MgPtCuIn (F-43m), (110) surface, 6.7 Å film by HSE06 (remark: doubtful: it includes the strain energy of another functional's geometry) => surface energy per unit area 1.05 J m-2